Simulation summary

[r2SCAN] MgSrGe in Pnma, No. 62: ΔEf = -0.63 eV per atom
[r2SCAN] AlYCaO4 in I4mm, No. 107: theoretical energy gap = 4.09 eV
[r2SCAN] TbIr2Si2 in P4/nmm: ΔEf = -1.16 eV per atom
[r2SCAN] Ta2SnTeO10 in P1, No. 1: shear modulus μ = 82 GPa, elastic modulus = 204 GPa
[r2SCAN] Ni3InAs in P-6m2 (remark: the magnetic order is undecided): maximum atomic magnetic moment μ_max = 0.22 Bohr magnetons, saturation magnetization = 0.00 T, magnitude of the spin polarisation P at the Fermi energy = 0.00 %, min(E_non-FM) − EFM = -3 meV per magnetic atom
[PBEsol] (001) HfSi surface in Cmcm, No. 63: surface energy per unit area = 2.09 J/m^2
[HSE06] ZnSbO3F in P-1, No. 2: theoretical smallest direct band-gap energy Eg,dir = 3.25 eV, theoretical electronic band gap Eg with SOC included = 3.20 eV
[r²SCAN+rVV10] SnNb2SeS4 in P21/c: bulk modulus K = 43 GPa